With PBEsol, we obtain for diffusion of the interstitial O along the coincidence interface of Si-terminated CoSi2(111) with bcc Ta(110) (matched at 5:8 surface cells, rotated by 24.7°, Ta strained by 0.5% and -1.5%) (remark: the same calculation in r2SCAN missed its lab check; an idealized interface) a ΔE_seg (reference: same defect in bulk CoSi₂, negative = segregation favored) of -2.86 eV.

Calculations on an isolated O adatom on Zr(0001) with transition-state theory on r²SCAN+rVV10 with PBEsol's prefactor (remark: this method missed its lab check on barriers; the slab's magnetism may be an artefact) yield a rate constant k_hop(25 °C) per path, easiest direction of 0.063 s⁻¹, a rate constant k_hop(100 °C) per path, easiest direction of 43 s⁻¹, a rate constant k_hop(250 °C) per path, easiest direction of 75000 s⁻¹ and a rate constant k_hop(400 °C) per path, easiest direction of 4.7e+06 s⁻¹.

Calculations on the saddle point for F migration into the Al-terminated (110) surface of Al₃Ti (the most weakly bound atom of an adsorbed layer of 5.7 F atoms/nm² (4 per cell), with the others left on the surface, between its most stable site on the surface and that up to 2.15 Å deep) with rev-vdW-DF2 yield a maximum host displacement Δr_max due to all F atoms in the cell of 0.69 Å and an E_strain of the host lattice (whole cell, due to all F atoms) of 1.56 eV.

With PBE0-D3(BJ)//ωB97X-D3(BJ), we obtain for the reactant complex of the gas-phase ligand exchange SiH2(OCH3)2 + AlH3 → SiH3OCH3 + AlH2(CH3O) (singlet) (remark: not checked against measurements) an enthalpy relative to the separated reactants at 298 K of -92.4 kJ/mol.

Calculations on CHF₃ on the Si₀.₅Ge₀.₅(100) surface bearing OH on Si and H on Ge of every dimer in the alternate-side configuration (coverage 0.82 per nm², intact) with r²SCAN+rVV10 (remark: not checked against measurements; one random arrangement of the alloy) yield an Ead (negative values indicate attraction to the surface) of -0.37 eV.

With r²SCAN + T-matrix and Boltzmann transport, we obtain for the point defect Mn_{Ga} in monoclinic gallium oxide (octahedral Ga site, neutral, 4 unpaired electrons, 1e20 defects/cm³) (remark: this method missed its lab check; leaves out scattering by the defect's spin or reorientation; the longest shear waves are probably too slow) an average inverse relaxation time for phonon-defect scattering at 1 THz of 0.57 ns⁻¹.

Calculations on the reaction HfHCpCl2* → HfHCpCl* + Cl* on Hf/N-terminated HfN(100) with r²SCAN+rVV10//rev-vdW-DF2 (remark: this method puts whole depositions too far uphill) yield a ΔE_rxn (species adsorbed separately) of 0.10 eV.

With LAK on r²SCAN geometries, we obtain for an O atom (neighbours Ga at 1.91 Å (which has 4 O), Ga at 1.92 Å (3 O), In at 2.24 Å (6 O); H at 2.28 Å; 1.93 Å from the defect) at an O vacancy with one H 3.7 Å away (charge 0; as H on metal; the missing O was bonded to 3 Ga; the metals nearest to the vacant site are Ga at 1.7 Å, In at 2.2 Å, In at 2.3 Å, In at 3.0 Å and Ga at 3.4 Å) in amorphous oxide of In and Ga in the atomic ratio 1:2 (remark: not checked against measurements; a learned potential made the glass; this form is never the stable one in HSE06) a ¹⁷O Fermi contact term of -80.0 MHz, a ¹⁷O hyperfine coupling Axx (smallest-magnitude principal value) of -68.0 MHz, a principal ¹⁷O HFCC (middle in magnitude) of -69.0 MHz and a ¹⁷O hyperfine tensor eigenvalue of greatest magnitude of -104 MHz.